Computed values

We ran rev-vdW-DF2//r2SCAN+rVV10 on the reaction Si-H* + HfCp(NMe2)3 → Si-Hf(C5H5)(NMe2)2* + HNMe2 (HfCp(NMe2)3 = (cyclopentadienyl)tris(dimethylamido)hafnium) on Si(100)-(2×1), with one NH2 and one H on each dimer, and every NH2 on the same side of the row (1.18 nm² cell) (remark: not checked against measurements) and found that its reaction energy from the separated reactants to the adsorbed products is -0.01 eV, its overall energy change of reaction from isolated reactants to isolated products is 0.17 eV and its byproduct desorption energy, E_des is 0.19 eV.

When H2 adsorbed on disordered RuO2 layer on Ru(0001), with 3.8 OH per nm² (a model of ruthenium's native oxide), carrying the product of O-H* + MoF6 → O-MoF5* + HF (1.57 nm² cell, gas at 10 Pa) is calculated with transition-state theory on r2SCAN+rVV10 (remark: not checked against measurements; one patch of a glass that a learned potential made; the precursor's own reaction is doubtful), the log10(equilibrium coverage) of the molecularly adsorbed species at 250 °C, as a fraction of sites and with reactions neglected is -7.8.

When the reaction [C8H17S]* + Ru(tmm)(CO)3 → [C8H17S]Ru(tmm)(CO)2* + CO (Ru(tmm)(CO)3 = tricarbonyl(trimethylenemethane)ruthenium) at a full inhibitor layer of 1-octanethiol (bound by OctSH → C8H17S* + ½ H2; 5.7 per nm²), less one molecule per cell, on bare Ru(0001) (1.57 nm² cell, gas at 10 Pa) is calculated with transition-state theory on r2SCAN+rVV10 (remark: not checked against measurements; from a constrained structure, not a true saddle; the reference layer relaxed to a lower form; the top may be a constrained point on the way into the layer; with estimated vibrations), the log10 of the prefactor of the reaction from the adsorbed state in s⁻¹ at 250 °C is 12.1 and the log10[k(250 °C)/s⁻¹] for the adsorbed precursor state reacting is -0.5.

When the reaction O-H* + MoF6 → O-MoF5* + HF (with that O pulled off the surface in the product's settled form) on (0001) facet of hexagonal La2O3 bearing 10.0 hydroxyl (OH) groups per square nanometer (lateral cell area 1.20 nm², under 10 Pa of gas) is calculated with transition-state theory on HSE06-D3(BJ)//r2SCAN+rVV10 (remark: r2SCAN+rVV10 missed its lab check on sticking probabilities; a higher saddle may lie on the way; an unconfirmed saddle; an upper limit; includes a surface proton's move; the slab has a lower form; the surface has many forms, and lower ones may exist), the log10[k(250 °C)/s⁻¹] for the adsorbed precursor state reacting is -6.6.

We ran transition-state theory on optB88-vdW//r2SCAN+rVV10 on the reaction MoCl5 → MoCl4* + Cl* at a full inhibitor layer of benzoic acid (bound by PhCOOH + OH* → C7H5O2* + H2O; 4.5 per nm²) on amorphous Al2O3 with 7.2 OH per nm² (1.11 nm² cell, gas at 10 Pa) (remark: not checked against measurements; from a constrained structure, not a true saddle; one patch of a glass that a learned potential made; the slab has a lower form; with estimated vibrations) and found that its log10[k(400 °C)/s⁻¹] for the adsorbed precursor state reacting is -26.6.

We ran r2SCAN+rVV10 on H2 adsorbed on amorphous Ta2O5 with 4.7 OH per nm², carrying the product of O-H* + Mo(C6H6)2 → O-Mo(C6H6)(C6H6·H)* (1.27 nm² cell) (remark: not checked against measurements; one patch of a glass that a learned potential made; the slab has a lower form) and found that its molecular adsorption energy (negative if bound) is -0.07 eV.

We ran transition-state theory on r2SCAN+rVV10 on the reaction Ge-H* + MoO2Cl2 → Ge-MoO2Cl* + HCl on Ge(100)-(2×1):H with one H per dimer atom (lateral cell area 1.28 nm², under 10 Pa of gas) (remark: this method missed its lab check on sticking probabilities; with estimated vibrations) and found that its log₁₀ of the net reaction rate per surface site (s⁻¹) at 150 °C, side reactions ignored is -7.6, its log₁₀ of the net reaction rate per surface site (s⁻¹) at 250 °C, side reactions ignored is -6.1, its log₁₀ of the net reaction rate per surface site (s⁻¹) at 350 °C, side reactions ignored is -5.1 and its log₁₀ of the net reaction rate per surface site (s⁻¹) at 450 °C, side reactions ignored is -4.3.

When the reaction O-H* + Si(nPr)(OMe)3 → O-Si(nPr)(OMe)2* + MeOH (Si(nPr)(OMe)3 = trimethoxy(propyl)silane) on β-Si3N4(0001) with 6.0 OH and 6.0 NH per nm² (1.50 nm² cell, gas at 10 Pa) is calculated with transition-state theory on ωB97M-V//r2SCAN+rVV10 (remark: r2SCAN+rVV10 missed its lab check on sticking probabilities; a lower path may exist; the slab has a lower form), the Arrhenius activation energy of the reaction from the adsorbed state at 250 °C is 1.18 eV, the log10[k(250 °C)/s⁻¹] for the adsorbed precursor state reacting is 0.3, the log10 of the back-reaction rate constant in s⁻¹ at 250 °C is 1.5 and the log10 of the reaction probability at 250 °C is -9.3.